DFT results

compound & symmetry & system & functional & length of the most stretched Mo–P bond at 12.5% tensile strain [Å] & length of the most stretched Mo–P bond at 15% tensile strain [Å] & length of the most stretched Mo–P bond at 17.5% tensile strain [Å] & length of the most stretched Mo–P bond at 20% tensile strain [Å] & length of the most stretched Mo–P bond at 22.5% tensile strain [Å] & length of the most stretched Mo–P bond at 25% tensile strain [Å] \\
\hline
MoP & P-6m2 & WC-type structure, in tension along [2-1-10], other stresses relaxed & DFT-r2SCAN & 2.527 & 2.538 & 2.549 & 2.560 & 2.571 & 2.580 \\